vdW-DF gives G-phase MnAl12 a density of states within about 0.4 eV of the Fermi level of 0.290 states/eV per atom.